Simulation summary

crystal & space group & system & method & remark & result \\
\hline
monoclinic zirconia & - & Pt_Zr defect, N↑ − N↓ equivalent to 1 μB at q = -1 and 0 μB at q = -2, higher-lying local minimum at q = -2 & r²SCAN & one charge is never the lowest (negative U); the host also self-traps holes; such values missed their lab check & PL FWHM (0 K, hole capture, initial charge -2) 0.52 eV \\
alpha-alumina & - & As_O defect, net magnetization 1 μB (q = 0), 0 μB (q = -1) & HSE & such values missed their lab check & emission bandwidth at 0 K for electron capture by a center of charge 0 0.72 eV; PL FWHM (0 K, hole capture, initial charge -1) 0.70 eV \\
gallium nitride & - & Mg_Ga-Zn_Ga associate, net magnetization 1 μB (q = -1), 0 μB (q = -2) & HSE & the pair isn't bound at some charges; such values missed their lab check & emission bandwidth at 0 K for electron capture by a center of charge -1 0.41 eV; PL FWHM (0 K, hole capture, initial charge -2) 0.32 eV \\
bixbyite yttrium oxide & - & V_Y defect, Y sublattice position coordinated by 6 O atoms, mean separation 2.28 Å, total spin magnetization 0 μB (charge state -1), 1 μB (charge state -2), metastable state of the -1 defect & DD-r²SCAN & one charge is never the lowest (negative U); a lower electronic state was found; one charge would lose its carrier to a band; such values missed their lab check & emission bandwidth at 0 K for electron capture by a center of charge -1 0.57 eV \\
3C-silicon carbide & F-43m, cubic & Pt_Si defect, net magnetization 1 μB (q = +1), 2 μB (q = 0) & HSE & the spin is unsure; such values missed their lab check & emission bandwidth at 0 K for electron capture by a center of charge +1 0.36 eV; PL FWHM (0 K, hole capture, initial charge 0) 0.34 eV \\
bixbyite In2O3 & Ia-3 & F on O's site next to a vacancy of In, on the In site with 6 O neighbours at a mean 2.19 Å, net spin 1 μB at charge -1 and 0 μB at charge -2 & HSE & one charge is never the lowest (negative U); the host also self-traps holes; such values missed their lab check & PL FWHM (0 K, hole capture, initial charge -2) 0.37 eV \\
HZO & Pc, monoclinic & Au_Hf defect, net magnetization 1 μB (q = -2), 0 μB (q = -3) & HISS & it has rearranged away from the named sites; one vibration describes it poorly; the host also self-traps holes; such values missed their lab check & PL FWHM (0 K, hole capture, initial charge -3) 0.40 eV \\
silicon & - & Pt_Si-Oᵢ associate, net magnetization 1 μB (q = +1), 0 μB (q = 0) & DD-r²SCAN & such values missed their lab check & emission bandwidth at 0 K for electron capture by a center of charge +1 0.12 eV \\